Simulation summary

Crystal, Space group, Functional, Formation energy from the elements [eV atom⁻¹]
ordered PbSnSe1.5Te0.5, "Amm2, no. 38", r²SCAN+rVV10, -0.51